Q: What does r2SCAN give for HfN (space group Fm-3m) (sheared along [1-10] on (110), cell otherwise free to relax) (remark: past the first instability in r2SCAN)?
A: The shear component of the Cauchy stress at an imposed shear strain of 10.5% is 23.6 GPa, the shear component of the Cauchy stress at an imposed shear strain of 14% is 27.0 GPa, the shear component of the Cauchy stress at an imposed shear strain of 16.2% is 27.3 GPa, the shear component of the Cauchy stress at an imposed shear strain of 17.5% is 27.2 GPa, the shear component of the Cauchy stress at an imposed shear strain of 19.2% is 26.6 GPa and the shear component of the Cauchy stress at an imposed shear strain of 21% is 26.0 GPa.

Task: estimate the DD-r2SCAN result for nickel at the boron position in c-BAs (spin state with total moment 3 μB for defect charge 0 and 2 μB for defect charge -1).
Answer: mass-weighted displacement ΔQ between charge states 0 and -1 1.97 amu^½ Å and maximum atomic displacement between charge states 0 and -1 0.14 Å

Task: estimate the G0W0@ωB97X-D3(BJ)//ωB97X-D3(BJ) result for gaseous InH(NEt2) (name: (diethylamido)hydridoindium) (remark: not checked against measurements).
Answer: vertical ionization energy from occupied level 7 (counted from the HOMO, degenerate levels as one) 12.4 eV, vertical ionization energy from occupied level 8 (counted from the HOMO, degenerate levels as one) 12.9 eV, vertical ionization energy from occupied level 9 (counted from the HOMO, degenerate levels as one) 13.4 eV, vertical ionization energy from occupied level 10 (counted from the HOMO, degenerate levels as one) 13.8 eV, vertical ionization energy from occupied level 11 (counted from the HOMO, degenerate levels as one) 14.2 eV and vertical ionization energy from occupied level 12 (counted from the HOMO, degenerate levels as one) 15.5 eV

Task: estimate the RPBE on r2SCAN geometries result for potassium at the copper position in CuAl2 (space group I4/mcm) (rich limits from the elemental reference phases or the onset of spontaneous vacancy formation, neglecting secondary compound phases) (remark: not checked against measurements).
Answer: K impurity formation energy in the Cu-rich limit, referenced to bulk K 5.09 eV and K impurity formation energy in the Al-rich limit, referenced to bulk K 4.63 eV

Task: estimate the harmonic transition-state theory on RPBE//rev-vdW-DF2 result for the reaction Rh(EtCp)(cod)* → Rh(EtCp)* + cod* on Rh(211) precovered with 7.9 O per nm² (1.78 nm² cell, cod: 1,5-cyclooctadiene) (remark: the layer rearranges into a higher form than its reference, and a lower one may exist; DFT didn't follow the whole path; may be too fast, as any rise to the separated fragments isn't counted).
Answer: log10 of the reactive sticking coefficient at 300 °C, neglecting site blocking by the layer -25.3

Q: What does binary-encounter-Bethe (BEB) theory on G0W0 levels//ωB97X-D3(BJ) give for gaseous c-C3F6O (name: hexafluoropropylene oxide) (remark: not checked against measurements)?
A: The total electron impact ionisation cross-section at 15 eV is 0.118 Å², the total electron impact ionisation cross-section at 20 eV is 1.25 Å², the total electron impact ionisation cross-section at 30 eV is 4.83 Å², the total electron impact ionisation cross-section at 50 eV is 9.23 Å², the total electron impact ionisation cross-section at 70 eV is 11.2 Å² and the total electron impact ionisation cross-section at 100 eV is 12.2 Å².

Q: What does r2SCAN-D4/SMD//B3LYP-D4 with no outer waters give for the aqueous conversion of [ZnBr2(H2O)2] (tetrahedral, singlet) to [ZnBr2(H2O)3] (trigonal bipyramidal, singlet) (balanced by liquid water) (remark: not checked against measurements)?
A: The ΔG°(25 °C) is 3.8 kJ mol⁻¹.

Q: What does LC-ωPBE-D3(BJ)/SMD//B3LYP-D4 give for the Si-H bond cleavage of cluster Si(CH3)3-H (H-rich SiC or SiCO model) by OH⁻(aq) (3 extra explicit H2O, [etchant] = 1 M, associative pathway) (remark: this method missed its lab check)?
A: The G_rel of the reactant complex (RC) at 25 °C, with the infinitely separated reactants set to zero is 33.1 kJ mol⁻¹, the G(TS1) − G(separated reactants) for Si–O formation at 25 °C is 87.0 kJ mol⁻¹, the G(first intermediate, adduct) − G(separated reactants) at 25 °C is 77.2 kJ mol⁻¹, the Gibbs energy at 25 °C of the second transition state, where the silicon–hydrogen bond breaks, referenced to infinitely separated reactants is 84.6 kJ mol⁻¹, the second-intermediate free energy referenced to the free reactants (bond broken, entering group bonded to the centre, 25 °C) is 37.6 kJ mol⁻¹ and the G(product complex) − G(separated reactants) at 25 °C is -65.6 kJ mol⁻¹.